Calculations on the reaction Si-O + H2S → Si-SH + H-O of one molecule with one Si-O bond in amorphous SiO2 (at one 1.61 Å bond picked as typical, with the attacked Si bonded to 4 O, and the leaving O to 2 Si at an angle of 158° to the bond) with PBE0-D3(BJ) on r2SCAN+rVV10 geometries (remark: barely checked against measurements; a learned potential made the glass; probably about 0.2 eV too low, to judge by coupled cluster on molecules) yield a barrier height ΔE‡ relative to the infinitely separated molecule and glass of 2.00 eV and a reaction barrier measured from the molecule's most stable state beside the bond of 2.40 eV.